CuSe2 in Pa-3 | r²SCAN | net magnetic moment μ: 0.0 Bohr magnetons per atom
double perovskite Ba2CaTeO6 | r²SCAN | net magnetic moment μ: 0.0 Bohr magnetons per atom
tetragonal Li2BaPbS4 in I-42m, #121 | r2SCAN+rVV10 | net magnetic moment μ: 0.0 Bohr magnetons per atom
CsCl-type GdCu | r²SCAN | net magnetic moment μ: 0.0 Bohr magnetons per atom
rhombohedral Tb2Ni3Ir in R-3m, #166 | r²SCAN (remark: 4f moments left out) | net magnetic moment μ: 0.0 Bohr magnetons per atom
trigonal Ba3Sr2Nb4O15 in P-3m1, #164 | r²SCAN | net magnetic moment μ: 0.0 Bohr magnetons per atom
gamma-Ca2SiO4 in Pnma | r²SCAN | net magnetic moment μ: 0.0 Bohr magnetons per atom
trigonal CsPd3Te2 in P-3m1, #164 | r2SCAN+rVV10 | net magnetic moment μ: 0.0 Bohr magnetons per atom
rhombohedral ZrOI2 in R3m, #160 | r2SCAN+rVV10 | net magnetic moment μ: 0.0 Bohr magnetons per atom
rhombohedral SrCeN2 in R-3m, #166 | r²SCAN | net magnetic moment μ: 0.0 Bohr magnetons per atom
rhombohedral KCa2CuCl6 in R3, #146 | rev-vdW-DF2 | net magnetic moment μ: 0.0 Bohr magnetons per atom
tetragonal TbW2Si2C in P4/mmm, #123 | GGA-PBEsol (remark: 4f moments left out) | net magnetic moment μ: 0.0 Bohr magnetons per atom
Zr3N4 in P2/m | r²SCAN | net magnetic moment μ: 0.0 Bohr magnetons per atom
K3SbSe4 in Cmc21 | r2SCAN+rVV10 | net magnetic moment μ: 0.0 Bohr magnetons per atom
orthorhombic WMoC2 in Imm2, #44 | r²SCAN | net magnetic moment μ: 0.0 Bohr magnetons per atom
rhombohedral Ba4Sc2Si2O11 in R-3m, #166 | r²SCAN | net magnetic moment μ: 0.0 Bohr magnetons per atom
hexagonal NbFeB in P-62m, #189 | r²SCAN | net magnetic moment μ: 0.1 Bohr magnetons per atom
rock-salt thorium monophosphide | r²SCAN | net magnetic moment μ: 0.0 Bohr magnetons per atom
cubic rhenium trioxide in Pm-3m, #221 | r²SCAN | net magnetic moment μ: 0.0 Bohr magnetons per atom
tetragonal LiGaSe2 (lithium gallium selenide) in I-42d, #122 | HSE06+D3 | net magnetic moment μ: 0.0 Bohr magnetons per atom
Zn2SiO4 in Fddd | r²SCAN | net magnetic moment μ: 0.0 Bohr magnetons per atom
Pd3PbH in Pm-3m | r2SCAN+rVV10 | net magnetic moment μ: 0.0 Bohr magnetons per atom
tetragonal NdNi2GeSi in I4mm, #107 | r²SCAN (remark: 4f moments left out) | net magnetic moment μ: 0.0 Bohr magnetons per atom
trigonal NaTa3N4 in P-3m1, #164 | GGA-PBE | net magnetic moment μ: 0.0 Bohr magnetons per atom
Mo2ReSi6 in I4/mmm | r²SCAN | net magnetic moment μ: 0.0 Bohr magnetons per atom
monoclinic K2CdP2O7 in C2/c, #15 | r²SCAN | net magnetic moment μ: 0.0 Bohr magnetons per atom
cubic RbMgScF6 in F-43m, #216 | r²SCAN | net magnetic moment μ: 0.0 Bohr magnetons per atom
orthorhombic Zr2Os3Ir in Cmcm, #63 | r²SCAN | net magnetic moment μ: 0.0 Bohr magnetons per atom
cubic Cs2ZrCl6 (cesium zirconium chloride) in Fm-3m, #225 | r2SCAN+rVV10 | net magnetic moment μ: 0.0 Bohr magnetons per atom
rhombohedral LaInS2 in R-3m, #166 | r2SCAN+rVV10 | net magnetic moment μ: 0.0 Bohr magnetons per atom
LaTcSi in Pnma | r²SCAN | net magnetic moment μ: 0.0 Bohr magnetons per atom
hexagonal Y3PdAg2In3 in P-6m2, #187 | r²SCAN | net magnetic moment μ: 0.0 Bohr magnetons per atom